Simulation summary

Within RPBE, sulfur diffusion in the Cu lattice (remark: the same calculation in r2SCAN missed its lab check) is found to have an activation energy including any defect formation of 1.28 eV.

Within RPBE, silver grain boundary diffusion in fcc gold at the Σ9 (221)[1-10] symmetric tilt GB (remark: the same calculation in r2SCAN missed its lab check) is found to have an activation energy including any defect formation (along [1-10]) of 0.71 eV and an activation energy including any defect formation (along [11-4]) of 0.80 eV.

Within PBEsol, Mo self-diffusion along the Σ13 (510)[001] symmetric tilt grain boundary in bcc Mo (remark: the same calculation in r2SCAN missed its lab check) is found to have an activation energy including any defect formation (along [001]) of 1.91 eV.

Ru self-diffusion along the (21-31) twin boundary in hcp Ru was studied in RPBE (remark: the same calculation in r2SCAN missed its lab check), where its activation energy including any defect formation (along [-12-1-3]) equals 2.14 eV, its activation energy including any defect formation (in the plane, perpendicular to [-12-1-3]) equals 2.14 eV and its activation energy in the easiest direction minus the bulk's equals -2.76 eV.

Co diffusing along a symmetric Σ5 (210)[001] tilt boundary in BCC niobium was studied in r2SCAN (remark: this method missed its lab check), where its activation energy including any defect formation (along [001]) equals 1.22 eV.

C grain-boundary diffusion in fcc Ag along the Σ5 (310)[001] symmetric tilt boundary was studied in PBEsol (remark: the same calculation in r2SCAN missed its lab check), where its activation energy including any defect formation (along [001]) equals 0.50 eV, its activation energy including any defect formation (along [1-30]) equals 0.82 eV, its activation energy in the easiest direction minus the bulk's equals -0.43 eV and its activation energy in the easiest direction minus the bulk's, plus the segregation energy equals -1.05 eV.

Within PBEsol, C diffusion along the Σ11 (113)[1-10] symmetric tilt grain boundary in fcc Rh (remark: the same calculation in r2SCAN missed its lab check) is found to have an activation energy including any defect formation (along [1-10]) of 1.47 eV, an activation energy including any defect formation (along [33-2]) of 1.60 eV, an activation energy in the easiest direction minus the bulk's of -0.35 eV and an activation energy in the easiest direction minus the bulk's, plus the segregation energy of -0.76 eV.

Within r2SCAN, bulk diffusion of carbon in bcc tungsten (remark: this method missed its lab check) is found to have an activation energy including any defect formation of 1.61 eV.

Within RPBE, Cu diffusion along the Σ9 (221)[1-10] symmetric tilt grain boundary in fcc Al (remark: the same calculation in r2SCAN missed its lab check) is found to have an activation energy including any defect formation (along [1-10]) of 0.44 eV, an activation energy including any defect formation (along [11-4]) of 0.92 eV, an activation energy in the easiest direction minus the bulk's of -0.70 eV and an activation energy in the easiest direction minus the bulk's, plus the segregation energy of -0.97 eV.

Within PBEsol, Al diffusion along the coincidence interface of Cu(111) with N-terminated WC-type TaN(0001) (matched at 4:3 surface cells, rotated by 30°, TaN strained by -0.6% and -0.6%) (remark: the same calculation in r2SCAN missed its lab check; an idealized interface) is found to have an activation energy including any defect formation (along [-101]) of 1.10 eV, an activation energy including any defect formation (along [1-21]) of 1.10 eV, an activation energy in the easiest direction minus the bulk's of -0.88 eV and an activation energy in the easiest direction minus the bulk's, plus the segregation energy of -1.57 eV.

Within r2SCAN, Ir self-diffusion along the coincidence interface of Ir(111) with N-terminated WC-type TaN(0001) (matched at 16:13 surface cells, rotated by 13.9°, TaN strained by 2.7% and 2.7%) (remark: this method missed its lab check; an idealized interface) is found to have an activation energy including any defect formation (along [-101]) of 2.13 eV, an activation energy including any defect formation (along [1-21]) of 2.13 eV and an activation energy in the easiest direction minus the bulk's of -2.19 eV.